First-principles data

When the etch step (*O)3SiF + HCl(g) → (*O)2SiClF + *OH (HCl breaking the Si-O back bond) on amorphous SiO2 with 4.1 F per nm² (at the Si that starts bonded to F at 1.56, O at 1.61, O at 1.62 and O at 1.64 Å, whose 1.64 Å bond breaks, 1.45 nm² cell) is calculated with HSE06-D3(BJ)//r2SCAN+rVV10 with a ωB97M-V cluster correction (remark: not checked against measurements; one patch of a glass that a learned potential made; one site of one small amorphous model; the surface is metastable, as it has a lower form), the ΔE_ads prior to reaction (< 0 when bound) is -0.30 eV and the ΔE_rxn from isolated reactants to product is -0.66 eV.
When an unsaturated bond on a Ga atom bonded to three N atoms, close to the interface of SiO2 on the polar faces of GaN (0.7 Å into the GaN from interface 1, the Ga face, (0001), of GaN against SiO2, total charge 0, reaction: Ga-Cl + H2O → Ga-OH + HCl) is calculated with DFT (r2SCAN) (remark: one path at one site in one model; not checked against measurements), the initial-state energy relative to the isolated neutral passivated site and gas-phase H2O is -1.24 eV, the transition-state energy E_TS referenced to the isolated neutral passivated dangling bond and H2O(g) is 0.77 eV and the relative energy of the final state (zero = neutral passivated site alone + H2O gas) is 0.38 eV.
When the aqueous oxidation of the Si-Ge bond of SiH2(GeH3)-GeH3 (a cluster model of SiGe) by HO2⁻ (no further explicit waters, etchant at 1 mol/L, multistep oxidation) is calculated with PBE0-D3(BJ)/SMD//B3LYP-D4 (remark: this method missed its lab check; with so few waters the separated reactants lie too high, so the etchant seems too reactive), the Gibbs free energy of the reactant complex relative to the separated reactants at 25 °C is 23.8 kJ mol⁻¹, the free energy ΔG of the reaction intermediate referenced to infinitely separated reactants (adduct, 25 °C) is -15.8 kJ mol⁻¹, the G(TS2) − G(separated reactants) at 25 °C (TS2: Ge–O formation, Si–Ge and O–O cleavage) is 5.1 kJ mol⁻¹ and the ΔG_PC relative to isolated reactants (T = 25 °C) is -412.2 kJ mol⁻¹.
We ran r2SCAN+rVV10 on an N atom (bonded to H, C and Si, and to Zr of the surface) of intact adsorbed SiH2(NHtBu)2 on clean m-ZrO2(-111) (coverage 0.75 per nm²) and found that its d(N–H) is 1.02 Å, its d(N–C) is 1.51 Å, its d(N–Si) is 1.79 Å, its bond length between adsorbate N and surface Zr is 2.53 Å and its z coordinate relative to the highest non-hydrogen atom of the slab without adsorbate is 1.6 Å.
We ran hybrid DFT (HSE06) on a Si vacancy near the interface of Si3N4 on Si(001) (2.5 Å into the Si from interface 1, at a site bonded to 4 Si) (remark: one site in one model; its rebonding leaves an atom further out short of a bond) and found that its total spin moment in charge state -2 is 0.00 μ_B and its shortest distance between Si atoms on opposite sides of the vacancy, charge state -2 is 2.46 Å.
We ran hybrid DFT (HSE06) on the vacancy–Se complex (V_As–Se_As) in cubic gallium arsenide (in the lowest form on its migration path) (remark: a rival form or path lies close; the same calculation in r2SCAN missed its lab check) and found that its lowest of the three principal elastic dipole components, charge -2, Fermi level pinned to the VBM (positive = lattice dilation) is -10.6 eV, its intermediate principal double-force moment of the defect (elastic dipole, positive = expansive), charge -2, Fermi level at the top of the valence band is 0.7 eV and its maximum principal elastic dipole, charge -2, E_F − E_VBM = 0 (positive for expansion) is 1.9 eV.
We ran r2SCAN+rVV10 on a free-standing (110) film of 8 cation layers cut from monoclinic (P21/c) Hf0.5Zr0.5O2 (Hf and Zr in alternate planes, with 1 HCl taken up on each face per 38 Å² cell) (remark: not checked against measurements; sensitive to the arrangement of H; the k-mesh can miss a band edge) and found that its surface ionization potential on the side where the vacuum level lies higher is 8.02 eV, its ionisation energy on the lower-vacuum-level side is 7.90 eV, its electron affinity of the surface with the higher vacuum level is 3.78 eV, its EA (lower-vacuum-level face) is 3.65 eV and its calculated energy gap (counting any surface states) is 4.25 eV.
We ran PW6B95-D3(BJ)//ωB97X-D3(BJ) on the metathesis reaction AlHF2 + BH3 → AlH2F + BH2F in the gas phase (remark: not checked against measurements) and found that its 298 K reaction enthalpy is 31.0 kJ mol⁻¹.